Computed values

The (114) surface of VNi12CuZn2 in P4/mmm was studied in RPBE, where its DFT (RPBE) adsorption energy for N* equals -0.58 eV. Within r2SCAN+rVV10, K2NH2(001) surface in C2, #5 is found to have a work function φ of 2.72 eV. The (213) surface of ScHf5Pd16Si7 in I4mm was studied in DFT-r2SCAN, where its surface energy γ equals 1.80 J/m2. Li4Ca3AlPN6 in P2/m, #10 was studied in DFT-r2SCAN, where its formation energy per atom equals -1.04 eV/atom. TlSc3(BO3)4 in R32, #155 was studied in G₀W₀@r2SCAN (with r2SCAN's spin-orbit coupling added), where its calculated lowest direct energy gap at the G0W0 level including spin–orbit interaction equals 3.54 eV and its calculated difference between the direct and fundamental band gaps (G0W0+SOC) equals 0.04 eV. BaTe in R-3m was studied in DFT-HSE06, where its calculated smallest direct gap equals 2.40 eV and its calculated E_g^SOC equals 1.95 eV. Within DFT-r2SCAN, the (0001) surface of WSiP3 in P-3m1 is found to have a surface energy γ of 0.03 J/m2. Bi2AsS2 in C2/m, #12 was studied in DFT-HSE06, where its calculated bandgap equals 0.68 eV. CuHgBe2InTe5 in C2221, #20 was studied in DFT-HSE06, where its calculated bandgap equals 1.51 eV. ordered TiFe2Sn0.5Si0.5 in P4/mmm, #123 was studied in DFT-r2SCAN, where its calculated bandgap equals 0.51 eV. Within DFT-r2SCAN, Na2Hf5N6 in R-3m, #166 is found to have a formation energy per atom of -1.61 eV/atom. NaCaAsO4 in Cmcm, #63 was studied in r2SCAN+rVV10, averaged at 300 K, where its direction-averaged hole mass equals 3.57 m_e. Within DFT-HSE06, LuMo(PO4)3 in R3c, #161 is found to have a calculated smallest direct gap of 2.63 eV. Gd5IrTe4(100) surface in I4/m, #87 was studied in r2SCAN+rVV10, where its surface energy γ equals 0.83 J/m2. Within r2SCAN+rVV10, the (100) surface of NiAsSe in Pmn21 (no spin) is found to have a work function φ of 5.11 eV. CaLa2ZrO6 in P21/c, #14 was studied in DFT-HSE06, where its net magnetic moment μ equals 0.00 μ_B/atom. Within r2SCAN+rVV10, Rb5Li4CuMg2Zn3TeS9 in P1 is found to have a net magnetic moment μ of 0.00 μ_B/atom. Y5Si4 in P21/c, #14 was studied in DFT-r2SCAN, where its bulk modulus K equals 76 GPa. Hf2CSb2 in P-3m1, #164 was studied in DFT-r2SCAN, where its G equals 30 GPa and its tensile modulus equals 75 GPa. Ta8CuAu3(111) surface in P4/mmm, #123 was studied in DFT-r2SCAN, where its work function φ equals 4.51 eV. orthorhombic Bi2Se3 was studied in r2SCAN+rVV10, where its surface energy weighted by Wulff facet area fractions equals 0.35 J/m2, its percentage of total facet area from the dominant form in the equilibrium morphology equals 41 %, its flatness of the Wulff polyhedron equals 1.36, its elongation of the Wulff shape equals 1.41, its equilibrium morphology sphericity equals 0.85 and its formation energy E_f of 5 nm NPs equals -0.341 eV/atom. Be11NiSe12 in Fdd2, #43 was studied in r2SCANh, where its formation energy per atom equals -0.41 eV/atom. Within r2SCAN, with faces that a learned potential relaxed and DFT didn't, NaSc3B4Sb2 in P-3m1, #164 is found to have a formation energy of a 5 nm nanoparticle from MLIP-relaxed slabs (no DFT relaxation) of -0.568 eV/atom. NaYC in I4/mmm was studied in DFT-r2SCAN, where its mass density equals 2.99 g/cc and its crystal binding energy relative to isolated atoms equals 4.11 eV/atom.